Q: What does vdW-DF2 give for the (001) surface of TaSTe (I-4m2) (5.2 Å film) (remark: doubtful: it includes the strain energy of another functional's geometry)?
A: The surface energy per unit area is 0.21 J m⁻².

Q: What does DFT-PBEsol give for a (010) slab of NiCoGeSi (Pmc2$_{1}$) (5.8 Å film)?
A: The surface energy per unit area is 2.29 J m⁻².

Task: estimate the DFT (r2SCAN) result for a (10$\bar{1}$0) slab of MoN (P6$_{3}$/mmc) (9.8 Å film) (remark: doubtful: it includes the strain energy of another functional's geometry).
Answer: surface energy per unit area 2.16 J m⁻²

Task: estimate the SevenNet-0 (machine-learned potential) result for a (100) slab of MnLaAs (P4/nmm) (4.0 Å film).
Answer: surface energy per unit area 0.82 J m⁻²

Q: What does DFT-PBE give for a (11$\bar{2}$0) slab of CdPbTe$_{2}$ (R$\bar{3}$m) (6.6 Å film) (remark: doubtful: it includes the strain energy of another functional's geometry)?
A: The surface energy per unit area is 0.31 J m⁻².

In the lab, the (110) surface of InP (F-43m) shows a surface energy of 0.86 J/m² ((110) face, fracture surface energy).
Task: estimate the PET-OMAD-S (machine-learned potential) result for a (110) slab of cubic InP (F$\bar{4}$3m) (8.4 Å film).
Answer: surface energy per unit area 0.69 J m⁻²

Task: estimate the DFT (r2SCAN) result for a (11$\bar{2}$0) slab of Al$_{2}$GaP$_{2}$As (P3m1) (5.9 Å film) (remark: doubtful: it includes the strain energy of another functional's geometry).
Answer: surface energy per unit area 0.97 J m⁻²

Experiment gives Pd (fcc, Fm-3m) a mean surface energy of 2.1 J/m².
Task: estimate the rSCAN result for the (10-10) surface of dhcp Pd (P63/mmc) (9.5 Å film) (remark: doubtful: it includes the strain energy of another functional's geometry).
Answer: surface energy per unit area 1.58 J m⁻²

Task: estimate the DFT (r2SCAN) result for a (100) slab of Sn$_{6}$CuAu$_{5}$ (C2/m) (13.2 Å film) (remark: doubtful: it includes the strain energy of another functional's geometry).
Answer: surface energy per unit area 0.69 J m⁻²

Task: estimate the DFT-PBE result for a (11$\bar{2}$0) slab of In$_{2}$SrAs$_{2}$ (P6$_{3}$/mmc) (8.6 Å film).
Answer: surface energy per unit area 0.61 J m⁻²

Q: What does DFT-PBEsol give for a (010) slab of příbramite (CuSbSe$_{2}$) (10.1 Å film) (remark: doubtful: it includes the strain energy of another functional's geometry)?
A: The surface energy per unit area is 0.44 J m⁻².

Task: estimate the PBE+D3 result for the (11-20) surface of CdZn3O4 (P3m1) (8.2 Å film) (remark: doubtful: it includes the strain energy of another functional's geometry).
Answer: surface energy per unit area 1.03 J m⁻²

Q: What does SevenNet-l3i5 (machine-learned potential) give for a (110) slab of L21 SnCo$_{2}$Ti (4.3 Å film)?
A: The surface energy per unit area is 1.22 J m⁻².

Q: What does DFT-PBEsol give for a (10$\bar{1}$0) slab of Zn$_{2}$MgCd$_{3}$O$_{6}$ (P31m) (15.2 Å film)?
A: The surface energy per unit area is 0.72 J m⁻².

Q: What does MACE-MPA-0 (machine-learned potential) give for a (11$\bar{2}$0) slab of 2H delafossite GaCuO$_{2}$ (4.5 Å film)?
A: The surface energy per unit area is 0.95 J m⁻².

Q: What does MACE-MPA-0 (machine-learned potential) give for the (10-11) surface of FePt2Ni2 (R-3m) (6.9 Å film)?
A: The surface energy per unit area is 2.10 J m⁻².